SCAN gives Ti5Co6Ni (Immm) (remark: doubtful: it includes the strain energy of another functional's geometry) a formation energy from the elements of -0.34 eV atom⁻¹.
DFT-PBEsol gives CaAl2Bi2 (P63/mmc) a formation energy from the elements of -0.22 eV atom⁻¹.
DFT-PBEsol predicts that YOs3B2 (P6/mmm) has a formation energy from the elements of -0.33 eV atom⁻¹.
DFT-HSE06 predicts that Ni3Pt4Cu (P4/mmm) (remark: doubtful) has a formation energy from the elements of -0.32 eV atom⁻¹.